{"compound": "HfO2", "space_group": "Pca21", "system": "Al on Hf's site next to Ti on Hf's site, charge 0, spin 1/2, about C1 symmetry, nucleus: Hf with 7 O at 2.02 to 2.26 Å, 2.23 Å from the atom with the most spin", "method": "hybrid DFT (HSE06)", "remark": "a lower, rearranged state exists; the electron may be partly the host's own", "site spin magnetisation (Voronoi-cell integration) [electrons]": -0.007, "integrated d spin density inside the atomic PAW sphere [electrons]": -0.007}
{"compound": "4H-SiC", "space_group": "P63mc", "system": "Sc on Si's site next to interstitial C, 4H polytype, charge -2, spin 1/2, on the quasi-cubic site of Si, about Cs symmetry, nucleus: Si with 5 C at 1.86 to 1.94 Å, 1.86 Å from the atom with the most spin", "method": "PBEsol on HSE06 geometries", "site spin magnetisation (Voronoi-cell integration) [electrons]": 0.020}